Calculations on S substituting for O (next to 1 Mg, 2 Sn and 1 Zn) in MgZn3Sn2O8 [C2/m] (1 in 16) with DFT-r2SCAN yield a substitution energy of 3.25 eV.

With DFT-PBEsol, we obtain for the neutral argon interstitial (Ar_i) in Laves phase RbBi2 (24 atoms/cell) a largest displacement of a host atom of 0.718 Å.

With DFT-r2SCAN, we obtain for a neutral vanadium antisite on the tungsten site (site 2 of 2) in V2W3N5 [P-6m2, no. 187] (40 atoms/cell) a density of states within about 0.4 eV of the Fermi energy of 0.409 states/eV per atom.

With DFT-r2SCAN, we obtain for PdPtOCl2 [C2/c, no. 15] a reciprocal of the direction-averaged inverse hole effective mass of 1.741 m0 and an alloy formation enthalpy from the I41/amd parent compounds Pd2OCl2 and Pt2OCl2 of -2.981 meV per atom.